Calculated properties

compound & space group & case & theory & remark & E$_{f}$ [eV] \\
\hline
ordered Sn$_{0.5}$Ge$_{0.5}$ & R$\bar{3}$m & $\mathrm{O_{i}}$ (q = 0), 28-site supercell, μ_Sn at the Sn-rich limit & revPBE & doubtful: it includes the strain energy of another functional's geometry & -1.0 \\